DFT results

With PBEsol, we obtain for the band of the C-H stretch of CH bonded to two C and Ru (5 modes per cell) at the reacting site after the step RuCp2 → Ru(C5H5)* + C5H5* on bare Mo(110) (1.1 nm² cell) (remark: the product may have lower forms) a mean length of the bonds involved in the stretch of 1.091 angstrom.
With r2SCAN, we obtain for a Ga atom (bonded to 4 O; 2.59 Å from the defect) at interstitial H (charge -1; as a hydroxyl; nearest metals Zn at 2.4 Å, In at 2.6 Å, Ga at 2.6 Å, Ga at 2.6 Å and Zn at 2.7 Å) in a-InGaZnO (In:Ga:Zn = 1:3:6) (remark: not checked against measurements; a learned potential made the glass; metals trap two of the electrons, and in HSE06 such forms are almost never as stable as charge +1; without the cell's charged background, about 0.2 eV higher per unit of positive charge; with the core hole its sign may differ) a ΔEB(Ga 1s, initial state) with respect to the pristine-film Ga average of -0.01 eV and an initial-state contribution to the Ga 1s binding energy shift, referenced to the same atom with no defect present of 0.05 eV.